DFT results

With r2SCAN, we obtain for Ti3Zn2In (P4/mmm, no. 123) a ħω_p of 3.73 eV, an RMS Fermi velocity of 4.61 ×10⁵ m/s, a product of resistivity and mean free path of 17.4 ×10⁻¹⁶ Ω m², a lowest plasma frequency ω_p of 2.24 eV, a Drude plasma energy (maximum over directions) of 4.29 eV and a resistivity–mean free path product along the best axis of 13.4 ×10⁻¹⁶ Ω m².
With r2SCAN, we obtain for Mg2Ga5Al2 (P-1) a ħω_p of 7.81 eV, an RMS Fermi velocity of 11.6 ×10⁵ m/s, a product of resistivity and mean free path of 9.81 ×10⁻¹⁶ Ω m², a lowest plasma frequency ω_p of 5.85 eV, a Drude plasma energy (maximum over directions) of 8.91 eV and a resistivity–mean free path product along the best axis of 7.63 ×10⁻¹⁶ Ω m².
Calculations on Mg5Zn24 (I-43m, no. 217) with r2SCAN yield a ħω_p of 5.43 eV, an RMS Fermi velocity of 7.88 ×10⁵ m/s and a product of resistivity and mean free path of 14.3 ×10⁻¹⁶ Ω m².
Calculations on NbZn7 (Fm-3m, no. 225) with r2SCAN yield a ħω_p of 5.14 eV, an RMS Fermi velocity of 7.60 ×10⁵ m/s and a product of resistivity and mean free path of 17.4 ×10⁻¹⁶ Ω m².